Computed values

Cu$_8$MgO$_{16}$Sr$_7$ in Cm, no. 8 / r2SCAN+U / volume: 12.9 A^3/atom
Ca7Mg4CdO12 in P3m1 / PBE0 / computed band gap: 5.82 eV
anatase (O$_2$Ti), ion: O, by: vacancy, directions: 3 / a search for hops corrected in HSE06 (with a learned potential, which alone relaxed some or all structures) / activation energy for oxygen migration in all three dimensions by the vacancy mechanism, calculated with HSE06: 1.62 eV
GeNa$_2$O$_3$ in Cmc2$_1$, no. 36 / r²SCAN / hydrogenic donor binding energy: 267.4 meV / a$_B$* of a hydrogen-like donor: 5.2 angstrom / static dielectric constant for point-charge screening: 5.6